Calculated properties

| Formula | Symmetry | Functional | Result |
|---|---|---|---|
| PbCoO(PO4) | C2/c | r²SCAN+U | mass per unit volume 6.41 g/cm3; E_compound − E_competing phases 33 meV per atom |
| monoclinic LiYSiSe4 | P2_1 | r2SCAN | mass per unit volume 4.17 g/cm3; E_compound − E_competing phases 14 meV per atom; cohesive energy 4.26 eV atom⁻¹ |